Computed values

La8RhGa2 (space group C2/m) was studied in r2SCAN, where its hyperbolic window width equals 0.00 eV and its interband ε2 averaged over 800–2500 nm equals 49.
Within r2SCAN+rVV10, Bi2TeSeI2 (space group Pm) is found to have a mean energy of the filled tellurium 5p states measured from the valence band edge of -1.60 eV, a n(Se 4p) per atom summed over filled states of 4.5, a mean energy of the filled selenium 4p states measured from the valence band edge of -1.95 eV, a n(I 5p) per atom summed over filled states of 5.3 and a mean energy of the filled iodine 5p states measured from the valence band edge of -1.90 eV.
cubic K2LiAlF6 (space group Fm-3m) was studied in r2SCAN, where its r2SCAN band gap without spin-orbit coupling equals 8.89 eV.
LiSbF4 (space group P213) was studied in r2SCAN, where its electron effective mass mn* (density of states) equals 9.1 m0, its CB effective density of states at 300 K equals 6.9e+20 cm⁻³, its energy offset of the second conduction band from the first equals 0.00 eV, its effective mass of holes equals 10 m0, its valence band DOS mass equals 23 m0 and its hole effective density of states (Nv) at 300 K equals 2.7e+21 cm⁻³.
Within r2SCAN, CuScZn (space group P-62m) is found to have a 400–700 nm absorption cross section per volume of a sphere in water in the small-particle limit of 21 μm²/μm³ and a 700–1350 nm absorption cross section per volume of a sphere in water in the small-particle limit of 6.7 μm²/μm³.
Within r2SCAN+rVV10, AlAu2InSe4 (space group I-4) is found to have an optical reflectivity R at 450 nm of 26 %, an optical reflectivity R at 550 nm of 31 %, an optical reflectivity R at 633 nm of 35 % and an optical reflectivity R at 650 nm of 34 %.
Cu5Mn2O10 (space group P-1) was studied in r2SCAN+U, where its net magnetization equals 0.00 Bohr magnetons per atom.
Au4Ge3Sr (space group P4/mmm) was studied in r2SCAN, where its 400–700 nm absorption cross section per volume of a sphere in water in the small-particle limit equals 17 μm²/μm³ and its 700–1350 nm absorption cross section per volume of a sphere in water in the small-particle limit equals 6.4 μm²/μm³.
Within r2SCAN+U, Ga2NiO4 (space group Imma) is found to have a band gap pressure coefficient of 23.7 meV/GPa, a calculated hydrostatic deformation potential of the gap (dE_g/dlnV) of -5.03 eV, a calculated slope of the minimum direct gap vs. ln(V/V0) of -5.03 eV, a logarithmic derivative of the magnetic moment with respect to volume of 0.01 and a bulk modulus of 212 GPa.
Within r2SCAN, MgIn2Ga3 (space group C2/c) is found to have a perceptual lightness L* of 95, an a* (CIELAB colour) of 0.00, a CIELAB b* (+ yellow, − blue) of -1 and a chroma (C*ab) of 1.
GeSc2 (space group P4/nmm) was studied in r2SCAN, where its bulk modulus equals 82.4 GPa.
C24H34CoN2O10 (space group P-1) was studied in r2SCAN+rVV10, where its average atomic basin volume of nitrogen from Bader analysis equals 12.6 Å^3, its average atomic basin volume of hydrogen from Bader analysis equals 5.6 Å^3, its average atomic basin volume of cobalt from Bader analysis equals 9.3 Å^3, its average atomic basin volume of carbon from Bader analysis equals 8.8 Å^3 and its average atomic basin volume of oxygen from Bader analysis equals 16.1 Å^3.
LiO4RbS (space group P2_1/c) was studied in r2SCAN, where its electron effective mass mn* (density of states) equals 0.58 m0, its CB effective density of states at 300 K equals 1.1e+19 cm⁻³, its energy offset of the second conduction band from the first equals 1.30 eV, its effective mass of holes equals 15 m0, its valence band DOS mass equals 12 m0 and its hole effective density of states (Nv) at 300 K equals 1.1e+21 cm⁻³.
CuZnZr6 (space group Pm-3) was studied in r2SCAN, where its calculated band gap equals 0.00 eV.
I4Ir (space group C2/m) was studied in HSE06, where its calculated lowest direct bandgap equals 2.36 eV, its calculated Eg^SOC equals 2.05 eV and its calculated lowest direct energy gap with spin–orbit effects equals 2.24 eV.
Within r2SCAN, Au2Ba2Ca (space group P4/mbm) is found to have an interband contribution to ε2 at 0.5 eV of 49, an interband contribution to ε2 at 0.75 eV of 47, an interband contribution to ε2 at 1 eV of 38, an interband contribution to ε2 at 1.25 eV of 28, an interband contribution to ε2 at 1.5 eV of 14 and an interband contribution to ε2 at 2 eV of 8.6.
Within r2SCAN, Hf2Ta3Ge4 (space group P21/c) is found to have a partial DOS of Hf 5d states at EF per eV and Hf atom of 0.43, a partial DOS of Ta 5d states at EF per eV and Ta atom of 0.50, a partial DOS of Ge 4s states at EF per eV and Ge atom of 0.008 and a partial DOS of Ge 4p states at EF per eV and Ge atom of 0.090.
Ag2Sn2Sr (space group I4/mmm) was studied in r2SCAN, where its Sn-site Vzz equals -12.8 ×10²¹ V/m² and its EFG asymmetry parameter η at the Sn site equals 0.00.
Within r2SCAN, Pd6PtTi2 (space group C2/m) is found to have a mean Bader charge on titanium atoms of 1.60 e, a mean Bader charge on palladium atoms of -0.40 e and a mean Bader charge on platinum atoms of -0.81 e.
Experiment gives VO(SO4) (phase not stated) a refractive index of 1.778 (at 589 nm, middle principal value) and a refractive index of 1.731 (at 589 nm, least principal value). alpha-VO(SO4) (space group P4/n) was studied in r2SCAN+U+rVV10 shifted to the HSE06 gap, where its index of refraction at 589 nm for light polarized perpendicular to the c-axis equals 1.82 and its refractive index at 589 nm for light polarized along c equals 2.04.
FeS2Sc6 (space group P-62m) was studied in r2SCAN, where its optical reflectivity R at 450 nm equals 44 %, its optical reflectivity R at 550 nm equals 48 %, its optical reflectivity R at 633 nm equals 50 % and its optical reflectivity R at 650 nm equals 50 %.
CaRh3Ta2 (space group P4/mmm) was studied in r2SCAN, where its ΔEf equals -0.46 eV atom⁻¹.
Within r2SCAN, CuPd2Ti (space group Pmmn) is found to have a Re(ε) at 633 nm of 4.1 and an optical dielectric constant (imaginary part, 633 nm) of 29.
Within HSE06, Bi2CuS5Zr (space group Cmc2_1) is found to have a calculated Eg^SOC of 0.00 eV.
Within r2SCAN, CrIrMnV (space group F-43m) is found to have an unscreened plasma energy of the conduction electrons of 3.27 eV, a lowest plasmon frequency of 14.28 eV, a solar absorptance αs (opaque) of 44 %, a visible light transmittance of a 10 nm film of 13 % and an interband ε2 averaged over 800–2500 nm of 27.
BaPdScTe3 (space group P21/m) was studied in r2SCAN+rVV10, where its mean Bader charge on barium atoms equals 1.38 e, its mean Bader charge on palladium atoms equals -0.25 e, its mean Bader charge on scandium atoms equals 1.69 e and its mean Bader charge on tellurium atoms equals -0.94 e.
Within r2SCAN, YPdPtAg (space group Pmmm) is found to have an interband contribution to ε2 at 3 eV of 15 and an interband contribution to ε2 at 5 eV of 8.4.
Within r2SCAN+U, FeLi2O8P2V (space group P2_1/m) is found to have a calculated lowest direct bandgap of 2.44 eV.
CrF11Hf2Na (space group P-1) was studied in r2SCAN+U, where its mean atomic volume equals 14.4 Å³/atom.
Within r2SCAN, Ca2HgAsP (space group Cmc21) is found to have an energy above the convex hull of 17 meV atom⁻¹, an E_coh of 3.19 eV atom⁻¹, a calculated density of 5.23 g/cc and a heat of formation with spin-orbit effects included of -1.030 eV atom⁻¹.
Br4K2Se (space group I4/mmm) was studied in r2SCAN+rVV10 shifted to the HSE06 gap, where its RI (long-wavelength limit) equals 2.02, its electronic part of the relative permittivity (εel) equals 4.06, its real refractive index (589 nm) equals 2.13, its birefringence Δn at long wavelengths equals 0.546, its optical anisotropy Δn (589 nm) equals 0.675 and its νd equals 11.
Within r2SCAN, NOTi6 (space group P-31c) (remark: metallic, and in good metals electrons carry most of the heat) is found to have a bulk/shear modulus ratio of 2.19, a longitudinal sound velocity of 7.45 km/s, a S-wave velocity VS of 3.97 km/s, an average elastic wave velocity vm of 4.44 km/s, a Debye temperature TD of 552 K and a κ_min of 1.5 W/(m K).